Calculated properties

gas-phase reaction GeEt4 + NH3 → GeEt3(NH2) + C2H6 by ωB97M-V//PBE0-D3(BJ) (remark: not checked against measurements; the barrier from the reactants' complex may be much higher) => activation enthalpy at 298 K (one step, from separated reactants) 232.0 kJ/mol, Gibbs energy of activation at 298 K and 1 bar (one step, from separated reactants) 275 kJ/mol, Gibbs energy of activation at 500 K and 1 bar (one step, from separated reactants) 303 kJ/mol, Gibbs energy of activation at 700 K and 1 bar (one step, from separated reactants) 331 kJ/mol
gas-phase reaction Al(CH3CH(CH2)CH3)2Cp → Al(CH3CH(CH2)CH3)(CH3)Cp + CH3CHCH2 by ωB97M(2)//PBE0-D3(BJ) (remark: the same calculation in ωB97M-V missed its lab check on main-group barriers; a bond opens before this saddle, over an unknown barrier) => activation enthalpy at 298 K (one step) 185.0 kJ/mol
gas-phase reaction CrO2(NMe2)2 → CrO2H(NMe2) + MeN=CH2 by ωB97M-V//PBE0-D3(BJ) (remark: not checked against measurements) => activation enthalpy at 298 K (one step) 216.2 kJ/mol, Gibbs energy of activation at 298 K and 1 bar (one step) 219 kJ/mol, Gibbs energy of activation at 500 K and 1 bar (one step) 219 kJ/mol, Gibbs energy of activation at 700 K and 1 bar (one step) 219 kJ/mol
bimolecular gas-phase exchange MoO2I2 + Si2H6 → MoH(O)2I + SiH3SiH2I by ωB97M-V//ωB97X-D3(BJ) (remark: not checked against measurements) => activation enthalpy at 298 K (from separated reactants, singlet path) 109.2 kJ/mol
gas-phase reaction VCp2 + H2O → VCp(OH) + CpH by PBE0-D3(BJ) (remark: not checked against measurements; the saddle lies below the separated products; the barrier from the reactants' complex may be much higher) => activation enthalpy at 298 K (one step, from separated reactants) 102.5 kJ/mol, activation entropy at 298 K and 1 bar (one step, from separated reactants) -118 J/(mol K)
the gas-phase reaction Ga(NEt2)3 → Ga(NHEt)(NEt2)2 + C2H4 by ωB97M(2)//PBE0-D3(BJ) (remark: not checked against measurements) => activation enthalpy at 298 K (one step) 268.9 kJ/mol
the gas-phase silylation TiCpCl3 + SiH4 → Ti(SiH3)CpCl2 + HCl by ωB97M-V//ωB97X-D3(BJ) (remark: not checked against measurements) => activation enthalpy at 298 K (from separated reactants, singlet path) 185.2 kJ/mol
gas-phase silylation SiH(N(CH3)2)3 + SiH4 → CH3N(CH3)SiH(SiH3)N(CH3)CH3 + HN(CH3)2 by PW6B95-D3(BJ)//ωB97X-D3(BJ) (remark: not checked against measurements) => activation enthalpy at 298 K (from separated reactants, singlet path) 172.5 kJ/mol
abstraction WO2Cl2(g) + CH3(g) → WO2Cl(g) + CH3Cl(g) by r²SCAN-D4//ωB97X-D3(BJ) (remark: the same calculation in ωB97M-V missed its lab check on activation energies; the saddle lies below the separated products; strong spin-orbit coupling is left out) => activation enthalpy at 298 K (from separated reactants, doublet path) 50.6 kJ/mol
gas-phase reaction Zr(OtBu)4 + NH3 → Zr(NH2)(OtBu)3 + tBuOH by r²SCAN-D4//PBE0-D3(BJ) (remark: not checked against measurements; the saddle lies below the separated products; the barrier from the reactants' complex may be much higher) => activation enthalpy at 298 K (one step, from separated reactants) 27.4 kJ/mol
gas-phase reaction Nb(OiPr)5 → NbH(OiPr)4 + Me2CO by PBE0-D3(BJ) (remark: not checked against measurements; the saddle lies below the separated products) => activation enthalpy at 298 K (one step) 154.5 kJ/mol, activation entropy at 298 K and 1 bar (one step) -17 J/(mol K)
TaCl5 + SiH2Cl2 → Ta(SiHCl2)Cl4 + HCl (silylation, gas phase) by CCSD(T)//ωB97X-D3(BJ) (remark: not checked against measurements; its basis overbinds saddles with such heavy atoms, so the barrier is probably too low) => activation enthalpy at 298 K (from separated reactants, singlet path) 151.2 kJ/mol